formula & system & method & remark & Bader charge of O (with the core hole, counting its charge) [e] & adsorbate's gain of Bader electrons with the core hole (which overstates the charge transfer) \\
\hline
hydroxylated monoclinic ZrO2(-111), with 4.5 bridging OH per nm² & O atom (bonded to H and O, and to Zr of the surface; donating an H bond to O) of intact adsorbed H2O2, coverage 0.75 per nm² & r2SCAN on r2SCAN+rVV10 geometries & at best metastable, as a reacted form is lower; a bond of the surface opens; less sure, as electrons probably drifted into a level that the hole pulls down & -0.43 & 0.30 \\